Simulation summary

With r2SCAN+rVV10, we obtain for B9C2N9 [P-6m2] a density ρ of 2.33 g/cm^3, a ΔE vs. competing phases of 1 meV atom⁻¹ and a cohesive energy per atom of 7.03 eV atom⁻¹.
Calculations on the (110) surface of Ta2O5 [I4/m] with r2SCAN yield an IP of 7.31 eV.
With r2SCAN, we obtain for Cu$_{5}$Na$_{5}$O$_{6}$F$_{2}$ [P2$_{1}$/m, No. 11] a density ρ of 4.49 g/cm^3, a ΔE vs. competing phases of 35 meV atom⁻¹, a cohesive energy per atom of 3.86 eV atom⁻¹ and an electronic density of states at the Fermi level N(E$_{F}$) of 0.11 per eV per atom.
With r2SCAN, we obtain for Ba$_{4}$SiTe$_{2}$ [I$\bar{4}$2d, No. 122] an optical dielectric constant calculated with r2SCAN of 9.81.
With r2SCAN+U, we obtain for NaCa$_{6}$O$_{8}$ [P4/nmm, No. 129] a formation energy per atom of -2.80 eV atom⁻¹.
With r2SCAN, we obtain for Al$_{2}$Pt$_{3}$Th [P6/mmm, No. 191] a G of 80 GPa and a Young's modulus of elasticity of 210 GPa.
Calculations on Nb$_{5}$BiO$_{15}$ [P$\bar{1}$, No. 2] with r2SCAN yield a formation energy per atom of -2.50 eV atom⁻¹.
Calculations on RuNa$_{7}$K$_{8}$C$_{16}$ [Pm, No. 6] with r2SCAN0 yield a formation energy per atom of 0.19 eV atom⁻¹.
Calculations on Hf$_{4}$NaC$_{18}$S$_{8}$ [P3m1, No. 156] with r2SCAN+rVV10 yield a density ρ of 4.17 g/cm^3, a ΔE vs. competing phases of 27 meV atom⁻¹, a cohesive energy per atom of 6.90 eV atom⁻¹ and an electronic density of states at the Fermi level N(E$_{F}$) of 0.17 per eV per atom.
With r2SCAN, we obtain for a (231) slab of ZrZn$_{12}$PbBa$_{12}$S$_{28}$ [I4/m, No. 87] a surface energy σ of 0.48 J/m^2.
With r2SCAN+rVV10, we obtain for Zr$_{2}$C [P$\bar{3}$m1, No. 164] a net magnetization of 0.00 μB per atom.
Calculations on ScBiBa$_{2}$O$_{6}$ [Fm$\bar{3}$m, No. 225] with PBEsol yield a bulk elastic modulus of 136 GPa.
Calculations on TbKCl$_{4}$ [P4/nbm, No. 125] with r2SCAN+rVV10 (remark: 4f levels left out) yield a computed E$_{gap}$ of 3.93 eV.
Calculations on ordered Ga$_{0.125}$Al$_{0.875}$Sb [P3m1, No. 156] with r2SCAN yield a G of 32 GPa and a Young's modulus of elasticity of 81 GPa.
Calculations on the (102) surface of LaAcCoAlO6 [P4/nmm] (no spin) with r2SCAN yield a surface energy σ of 1.75 J/m^2.
With r2SCAN, we obtain for a neutral Se vacancy (V$_{\mathrm{Se}}$) in Al$_{4}$CdP$_{4}$Se [R3m, No. 160] a change in total cell magnetization due to one vacancy of 0.00 Bohr magnetons.
With r2SCANh, we obtain for MgHgTe2 [R3m] a formation energy per atom of -0.66 eV atom⁻¹.
With r2SCAN, we obtain for Dy$_{31}$SbO$_{48}$ [R3, No. 146] a V/N of 14.9 Å³ per atom.
With r2SCAN, we obtain for a (10$\bar{1}$0) slab of Ga$_{2}$IrCa$_{3}$Ba$_{3}$ [P$\bar{6}$2m, No. 189] a surface energy σ of 0.49 J/m^2.
With r2SCAN, we obtain for a (0001) slab of Zr$_{2}$GeSeS$_{4}$ [R3m, No. 160] a surface energy σ of 0.04 J/m^2.
With r2SCAN, we obtain for a (110) slab of SnRu$_{4}$Ge$_{2}$Si [P1, No. 1] a surface energy σ of 1.75 J/m^2.
Calculations on TiBe$_{4}$PbO$_{7}$ [P6$_{3}$mc, No. 186] with r2SCAN yield a formation energy per atom of -2.79 eV atom⁻¹.
With r2SCAN, we obtain for Sc$_{2}$Zn$_{2}$O$_{5}$ [R3m, No. 160] a formation energy per atom of -2.77 eV atom⁻¹.
With r2SCAN, we obtain for MgMoB4 [Cmcm] a density ρ of 5.13 g/cm^3, a ΔE vs. competing phases of -36 meV atom⁻¹, a cohesive energy per atom of 5.74 eV atom⁻¹ and an electronic density of states at the Fermi level N(E$_{F}$) of 0.04 per eV per atom.